Calculated properties

crystal	system	functional	remark	shortest bond from adsorbate N to surface La [Å]	shortest bond from adsorbate N to surface O [Å]
atomic N adsorbed on bare hexagonal La2O3(0001)	θ = 0.83 nm⁻²	r2SCAN+rVV10	a bond of the surface opens	2.43	1.33